First-principles data

[DFT (PBEsol)] Bi3O4Se2Y (space group #38), +1% biaxial strain parallel to (001): static permittivity = 93.8
[r2SCAN-L] rutile O2Sn (space group #136), -1.2% biaxial strain parallel to (100): energy relative to the unstrained cell = 2.877 meV/atom, mean in-plane stress, positive in tension = -3.127 GPa
[LAK] Al2Pd (space group #225), +2.4% biaxial strain parallel to (001): density of states within about 0.2 eV of the Fermi level = 0.376 states/eV per atom, mean Fermi velocity = 10.84 10⁵ m/s, energy relative to the unstrained cell = 8.234 meV/atom, mean in-plane stress, positive in tension = 2.876 GPa
[r2SCAN meta-GGA] LiMgTe2 (space group #38): computed band gap = 0.00 eV
[B3PW91] monoclinic HfMo2O8 (space group #15), biaxially strained by +2% in the (001) plane, cell otherwise fixed: computed band gap = 4.56 eV
[DFT (PBEsol)] Al3AsSb2 (space group #8): longitudinal speed of sound in a polycrystal = 4.949 km/s, transverse speed of sound in a polycrystal = 2.777 km/s, elastic Debye temperature = 306.8 K
[PET-OMat-S (machine-learned potential)] KYSe2 (space group R-3m): lowest optical phonon at the zone centre (negative if imaginary) = 94.43 cm⁻¹
[HSE06 hybrid DFT] AsCa2NSr (space group #123), using the SrCa2NSb cell parameters: mean distance to the nearest neighbour = 2.670 Å, mean distance from the As site to its 12 nearest neighbours = 3.515 Å
[DFT (PBEsol)] Mg2Y (space group #191): elastic Debye temperature = 320.2 K
[HSE06 hybrid DFT] CsF6HgRb (space group #156): computed band gap = 0.00 eV
[r2SCAN meta-GGA] BeCd6S7 (space group #160): lowest optical phonon at the zone centre (negative if imaginary) = 22.92 cm⁻¹, mean electronic relative permittivity = 5.417, long-wavelength refractive index (mean over directions) = 2.327
[r2SCAN meta-GGA] AsMgPSi (space group #24): volume = 22.1 Å³/atom
[r2SCAN meta-GGA] GeNi2Ru2Si3Sr2 (space group #5), -0.75% biaxial strain parallel to (001): volume = 17.5 Å³/atom
[DFT (PBEsol)] AgAlNi2O4 (space group #121), biaxially strained by +2.4% in the (110) plane, cell otherwise fixed: net moment = 0.50 μB/atom
[PET-OMAD-S (machine-learned potential)] Al5LaRh (space group #123) (remark: without LO-TO splitting): top optical phonon = 355 cm-1
[r2SCAN meta-GGA] AlCuNi2 (space group #123): volume = 11.2 Å³/atom
[HSE06 hybrid DFT] Cd3MgSeTe3 (space group #156), -1.5% uniaxial deformation along [11-20]: lattice constant a = 4.556 Å, lattice constant c = 14.91 Å, density = 5.156 g/cm³, mean distance to the nearest neighbour = 2.753 Å, shortest distance from Cd to its first shell of neighbours = 2.663 Å, longest distance from Cd to its first shell of neighbours = 2.846 Å
[PBEsol+DMFT] C4NbSi2W (space group #156): largest lasting moment of a d shell in the paramagnet = 0.099 μB, largest instantaneous moment of a d shell = 1.629 μB, mass enhancement of the quasiparticles = 1.024
[PET-OMat-S (machine-learned potential)] Hf2Ta3Pt (space group R-3m): elastic constant C44 = 60.64 GPa, Poisson's ratio (Hill average) = 0.352, longitudinal speed of sound in a polycrystal = 3.852 km/s, transverse speed of sound in a polycrystal = 1.840 km/s, elastic Debye temperature = 229.4 K
[HSEsol] Hf2H4Se3S (space group Cm): computed band gap = 1.28 eV
[HSE06 hybrid DFT] C3Nb2V (space group #164): lowest optical phonon at the zone centre (negative if imaginary) = 137.1 cm⁻¹
[DFT (PBEsol)] Ag2Ca3Cu (space group #65): longitudinal speed of sound in a polycrystal = 3.790 km/s, transverse speed of sound in a polycrystal = 2.020 km/s, elastic Debye temperature = 235.7 K
[PET-OMat-S (machine-learned potential)] MoN4Nb2Ti (space group #156): shear modulus (Hill average) = 198.7 GPa, Young's modulus (Hill average) = 488.6 GPa, elastic constant C11 = 519.5 GPa, elastic constant C12 = 158.9 GPa, elastic constant C13 = 168.7 GPa, elastic constant C33 = 705.7 GPa
[r2SCAN+D3(BJ)] I2Se2Zr (space group #12), biaxially strained by +2% in the (001) plane, cell otherwise fixed: lowest optical phonon at the zone centre (negative if imaginary) = 42.41 cm⁻¹